crystal & symmetry & method & longest distance from C to its first shell of neighbours [Å] \\
\hline
Si2CSn & Fmm2, orthorhombic & DFT (r2SCAN) & 1.918 \\
SiC & Cmmm, orthorhombic & r²SCAN+D3(BJ) & 1.370 \\